crystal; space group; theory; result
ErPtGe₂; #71; r2SCAN; "interband part of Im ε(ω) at a photon energy of 0.5 eV 32; interband part of Im ε(ω) at a photon energy of 0.75 eV 26; interband part of Im ε(ω) at a photon energy of 1 eV 22; interband part of Im ε(ω) at a photon energy of 1.25 eV 16; interband part of Im ε(ω) at a photon energy of 1.5 eV 18; interband part of Im ε(ω) at a photon energy of 2 eV 19"
Ta₂Te₂Se; #12; r2SCAN+rVV10; "interband part of Im ε(ω) at a photon energy of 3 eV 9.7; interband part of Im ε(ω) at a photon energy of 5 eV 11"
Nb₅SiB₂ T2 phase; -; r2SCAN; "interband part of Im ε(ω) at a photon energy of 3 eV 17; interband part of Im ε(ω) at a photon energy of 5 eV 13"
CuAuGa₂Te₄; #121; r2SCAN+rVV10; "interband part of Im ε(ω) at a photon energy of 3 eV 9.6; interband part of Im ε(ω) at a photon energy of 5 eV 10"